Calculated properties

## silicon (Fd-3m), ordered B-for-Si substitution (1 per 8 Si sites), Si7B (P-43m), uncharged cell, pure shear stress on (111) along [11-2], other stresses zero
DFT-r2SCAN results
true stress in shear at 21% strain: 8.50 GPa
true stress in shear at 24.5% strain: 9.20 GPa
true stress in shear at 28% strain: 9.56 GPa
true stress in shear at 31.5% strain: 9.83 GPa
true stress in shear at 35% strain: 10.1 GPa
true stress in shear at 36.8% strain: 10.0 GPa

## aluminum nitride (P63mc), ordered Fe-for-Al substitution (1 per 8 Al sites), WZ structure, P3m1 Al7FeN8 cell, charge state q = 0, (10-10)[-12-10] shear loading, other σij = 0
DFT-r2SCAN results
true stress in shear at 1.4% strain: 1.73 GPa
true stress in shear at 3.5% strain: 4.26 GPa
true stress in shear at 7% strain: 8.27 GPa
true stress in shear at 10.5% strain: 11.8 GPa
true stress in shear at 14% strain: 14.7 GPa
true stress in shear at 17.5% strain: 16.9 GPa